Computed values

TiVW4N6 (Pm), neutral W vacancy (site 2 of 4), 24-atom cell, from the pure elements | HSE (remark: doubtful: it includes the strain energy of another functional's geometry) | formation energy E$_{f}$ -1.9 eV
Zn2PBr (I-42d), neutral Br vacancy, 32-atom cell, from the pure elements | r²SCAN | formation energy E$_{f}$ 4.0 eV
Ga6AlP5As2 (Cm), neutral As vacancy (site 1 of 2), 42-atom cell, from the pure elements | r²SCAN | formation energy E$_{f}$ 3.8 eV
In$_{7}$AlSb$_{8}$ (P1), neutral Sb vacancy (site 4 of 8), 32-atom cell, from the pure elements | optPBE-vdW (remark: doubtful: it includes the strain energy of another functional's geometry) | formation energy E$_{f}$ 2.0 eV
RhAu2Bi4 (C2/m), neutral Rh-on-Au antisite (next to 2 Au and 6 Bi), 28-atom cell, from the pure elements | GGA-PBEsol | formation energy E$_{f}$ 0.2 eV
SnGe$_{15}$ (Amm2), neutral Ge vacancy (site 4 of 11), 32-atom cell, Sn-rich | LDA (remark: doubtful) | formation energy E$_{f}$ 2.4 eV
SnGeTe$_{2}$ (C2), neutral Ge vacancy (site 2 of 3), 36-atom cell, from the pure elements | optB86b-vdW (remark: doubtful: it includes the strain energy of another functional's geometry) | formation energy E$_{f}$ 0.6 eV
SnGe (R3m), neutral Ge vacancy (site 1 of 7), 42-atom cell, Sn-rich | GGA-PBEsol | formation energy E$_{f}$ 1.8 eV
CsKCdSn (Amm2), neutral Cd-on-Sn antisite defect (site 2 of 2), 32-atom cell, from the pure elements | PBEsol+D3 (remark: doubtful: it includes the strain energy of another functional's geometry) | formation energy E$_{f}$ 1.4 eV
YCuMnGe$_{2}$ (I$\bar{4}$m2), neutral Cu vacancy, 25-atom cell, from the pure elements | MACE-MPA-0 (machine-learned potential) | formation energy E$_{f}$ 0.7 eV
Sc$_{7}$Ga$_{3}$N$_{2}$ (Cmmm), neutral interstitial Ga, 24-atom cell, from the pure elements | r2SCAN-L (remark: doubtful: it includes the strain energy of another functional's geometry) | formation energy E$_{f}$ 1.1 eV
Mo$_{3}$VTe$_{8}$ (P$\bar{6}$m2), neutral vanadium-on-Te antisite defect (site 1 of 4), 36-atom cell, from the pure elements | r²SCAN (remark: doubtful: it includes the strain energy of another functional's geometry) | formation energy E$_{f}$ 2.6 eV
CsVS$_{2}$O$_{8}$ (P$\bar{3}$), neutral interstitial Cs, 36-atom cell, from the pure elements | GGA-PBEsol | formation energy E$_{f}$ -0.5 eV
Ba$_{4}$Au$_{5}$Ge$_{3}$ (Cm), neutral Ge vacancy (next to 3 Au), 36-atom cell, from the pure elements | PET-OMat-S (machine-learned potential) | formation energy E$_{f}$ 0.9 eV
Cr3Al4 (I4/mmm), neutral Cr vacancy (8-fold site), 35-atom cell, Cr-rich | r²SCAN | formation energy E$_{f}$ 1.3 eV
Ba$_{3}$Sc$_{2}$BiO$_{9}$ (P$\bar{3}$m1), neutral C interstitial defect, 30-atom cell, from the pure elements | PET-OMAD-S (machine-learned potential) | formation energy E$_{f}$ -2.0 eV
Ge$_{2}$Si$_{7}$C (R3m), neutral Si vacancy (site 1 of 7), 30-atom cell, from the pure elements | PET-OMat-S (machine-learned potential) | formation energy E$_{f}$ 2.2 eV
Ce$_{4}$Rh$_{12}$Si (Im$\bar{3}$m), neutral Rh vacancy (9-fold site), 34-atom cell, from the pure elements | PET-OMat-S (machine-learned potential) | formation energy E$_{f}$ 0.8 eV
TaSn$_{3}$S$_{2}$Se$_{6}$ (P3m1), neutral Se-on-Sn antisite defect (site 3 of 3), 48-atom cell, from the pure elements | PET-MAD-S 1.6 (machine-learned potential) (remark: doubtful: it includes the strain energy of another functional's geometry) | formation energy E$_{f}$ 2.1 eV
Zr$_{5}$ZnSb$_{3}$ (P6$_{3}$/mcm), neutral Zr vacancy (8-fold site), 36-atom cell, from the pure elements | GGA-PBEsol | formation energy E$_{f}$ 1.9 eV
Ba$_{3}$Mg$_{2}$In$_{7}$ (C2/m), neutral In vacancy (6-fold site), 36-atom cell, from the pure elements | vdW-DF2 (remark: doubtful: it includes the strain energy of another functional's geometry) | formation energy E$_{f}$ 0.3 eV
Pt5PdZn2 (Pbam), neutral Pt vacancy (site 2 of 3), 32-atom cell, from the pure elements | SevenNet-l3i5 (machine-learned potential) | formation energy E$_{f}$ 1.2 eV
MgV$_{4}$AlC$_{2}$ (P$\bar{6}$m2), neutral Al-on-vanadium antisite defect (site 1 of 2), 32-atom cell, from the pure elements | LDA (remark: doubtful: it includes the strain energy of another functional's geometry) | formation energy E$_{f}$ 1.5 eV
Sr3Zn2Al7 (C2/m), neutral Sr vacancy (16-fold site), 36-atom cell, from the pure elements | optPBE-vdW (remark: doubtful: it includes the strain energy of another functional's geometry) | formation energy E$_{f}$ 1.8 eV
BeZn3S2Se2 (Cmm2), neutral Zn vacancy (site 2 of 2), 32-atom cell, from the pure elements | r2SCAN+D3(BJ)-ATM | formation energy E$_{f}$ 4.0 eV
LaCuPdSb$_{2}$ (P4/nmm), neutral Cu-on-Sb antisite defect (4-fold site), 40-atom cell, from the pure elements | r²SCAN | formation energy E$_{f}$ 0.4 eV
TaMnTe$_{2}$, neutral Te-on-Mn antisite defect in a sheet, 32-atom cell, from the pure elements | HSE (remark: doubtful: it includes the strain energy of another functional's geometry) | formation energy E$_{f}$ 2.0 eV
Ga$_{5}$Al$_{2}$P$_{7}$ (Cm), neutral Ga-on-P antisite defect (site 4 of 7), 42-atom cell, from the pure elements | r²SCAN | formation energy E$_{f}$ 3.2 eV
SrCa2Pt8Pd (C2/m), neutral Pd-on-Pt antisite (7-fold site), 36-atom cell, from the pure elements | r²SCAN | formation energy E$_{f}$ 0.4 eV
Mn$_{13}$Si$_{3}$ (Pm$\bar{3}$m), neutral Si-on-Mn antisite defect (site 2 of 4), 32-atom cell, Si-rich | PET-OMat-S (machine-learned potential) | formation energy E$_{f}$ -2.1 eV
HfTa2Pt2S10 (P-1), neutral Pt interstitial, 30-atom cell, from the pure elements | rVV10 | formation energy E$_{f}$ 1.0 eV
W$_{2}$V$_{2}$S$_{7}$Se (Cm), neutral W vacancy (next to 5 S and 1 Se), 24-atom cell, from the pure elements | LDA (remark: doubtful: it includes the strain energy of another functional's geometry) | formation energy E$_{f}$ 5.7 eV